Computed values

Calculations on Pb3Ge5 in Amm2 with DFT-LDA (remark: without LO-TO splitting) yield a highest Γ-point phonon frequency of 235 cm⁻¹.

With GGA-PBEsol, we obtain for LaNi4Zn in Cmmm (remark: without LO-TO splitting) a highest Γ-point phonon frequency of 290 cm⁻¹.

With HSE06 hybrid DFT, we obtain for Mg4Pt3AuAlGa in P1 a density of states within about 0.4 eV of the Fermi energy of 0.264 states/eV per atom.

With r2SCAN meta-GGA, we obtain for Hg5Se3Te2 in C2/m a density of states within about 0.2 eV of the Fermi energy of 0.398 states/eV per atom.

With RPA@r2SCAN, we obtain for zirconium monosulfide in P-62m a formation energy from the elements of -1.6 eV per atom.

Calculations on Ag4SiGeO6 in Cm with SCAN+rVV10 yield a density of states within about 0.4 eV of the Fermi energy of 0.249 states/eV per atom.

With HSE06 hybrid DFT, we obtain for TiCuIn in P63/mmc a formation energy from the elements of -0.1 eV per atom.

With r2SCAN meta-GGA, we obtain for Sc2PN in P4/mmm (at 4.5 gigapascals) a theoretical band gap Eg of 0.0 eV.

With PBEsol+U+D3(BJ), we obtain for Zn2BiSbO6 in R-3 an atomic volume of 13 Å3/atom.

With r2SCAN meta-GGA, we obtain for Hf6VMoSi4 in C2/m a maximum phonon frequency at Γ (simulation cell) of 362.7 cm⁻¹ and an E_mix (ref. Hf3MoSi2 and Hf3VSi2, both Cmmm) of 2.983 meV per atom.

Calculations on Ga4SSe3Te2 in R3m with HSE06+D3(BJ) yield a theoretical band gap Eg of 0.0 eV.

Calculations on stibnite-type bismuth sulfide (applied [010]–[100] shear of +1.2%) with r2SCAN+D3(BJ) yield an energy difference ΔE with respect to the unstrained lattice of 0.077 meV per atom and a stress in shear of 0.082 GPa.

Calculations on Ba2Sn in I4/mmm with r2SCAN meta-GGA (remark: doubtful: it relaxed to a cell whose proportions differ from the given one's by over 8%) yield a theoretical band gap Eg of 0.0 eV.

With r2SCAN meta-GGA, we obtain for ZnAc2O4 in I4/mmm (remark: without LO-TO splitting) a highest Γ-point phonon frequency of 603 cm⁻¹.

With vdW-DF2, we obtain for Nb4Pt in Fmmm a density of states within about 0.2 eV of the Fermi energy of 1.219 states/eV per atom.

With r2SCAN meta-GGA, we obtain for HfCr2SiC4 in P3m1 an atomic volume of 12 Å3/atom.